Computed values

## InN (indium(III) nitride), P interstitial
HSE06 + a hydrogenic model with r²SCAN's band mass results
remark: an unsure finite-size correction; a lower state may be missing; the guest may have taken a host atom's site; this method missed its lab check
transition level (4+/5+) above E<sub>v</sub>: 0.55 eV
transition level (4+/5+) below E<sub>c</sub>: 0.13 eV

## rhombohedral molybdenum disulphide, Fe interstitial
HSE06 results
remark: a lower state may be missing; less sure for a partly filled d or f shell; this method missed its lab check
double donor level (1+/2+) above E<sub>v</sub>: 0.39 eV
double donor level (1+/2+) below E<sub>c</sub>: 0.94 eV

## monoclinic HfO2 in P21/c, interstitial F next to interstitial H, net spin 1 μB at charge +1 and 0 μB at charge 0
HISS results
remark: this method missed its lab check
donor level (0/1+) above E<sub>v</sub>: 1.45 eV
donor level (0/1+) below E<sub>c</sub>: 5.13 eV

## AlN (aluminum nitride), As atom occupying a N lattice site
r²SCAN with HSE06 band edges results
remark: an unsure finite-size correction; the host's gap may be too narrow
triple donor level (2+/3+) above E<sub>v</sub>: 0.36 eV
triple donor level (2+/3+) below E<sub>c</sub>: 5.23 eV

## Si (silicon), Zn at a substitutional site adjacent to C at a substitutional site, total spin moment of 1 μB in the -1 charge state and 0 μB in the -2 charge state
DD-r²SCAN results
double acceptor level (2-/1-) above E<sub>v</sub>: 0.66 eV
double acceptor level (2-/1-) below E<sub>c</sub>: 0.49 eV

## GaN (gallium(III) nitride), F interstitial, total spin moment of 0 μB in the +1 charge state and 1 μB in the 0 charge state
HISS results
remark: one charge is never the lowest (negative U); this method missed its lab check
donor level (0/1+) above E<sub>v</sub>: 1.08 eV
donor level (0/1+) below E<sub>c</sub>: 2.98 eV

## Si2ON2 in Cmc21, Ge on Si's site
G0W0@r²SCAN + r²SCAN relaxation energies results
remark: the host's gap may be too narrow; not converged with the cell's size; not checked against measurements
transition level (2-/0) above E<sub>v</sub>: 5.94 eV

## 4H-silicon carbide, B atom occupying a Si lattice site adjacent to a B atom occupying a Si lattice site, minimum-energy configuration at every charge state
r²SCAN results
remark: not checked against measurements
acceptor level (1-/0) above E<sub>v</sub>: 0.63 eV
rate of change with pressure of E<sub>T</sub> − E<sub>V</sub> for the (0/-1) level: -3 meV/GPa
∂(E<sub>CBM</sub> − ε(0/-1))/∂P: 6 meV/GPa